formula & space group & system & theory & remark & result \\
\hline
CaBiS$_{2}$Br(100) surface & No. 12 & 13.2 Å film & DFT-r2SCAN & - & surface energy 0.36 J/m2 \\
Y$_{3}$PdZn$_{2}$ & No. 123 & neutral Zn vacancy (V$_{Zn}$), 24-atom cell, from the pure elements & DFT-HSE06 & doubtful: it includes the strain energy of another functional's geometry & formation energy 1.54 eV \\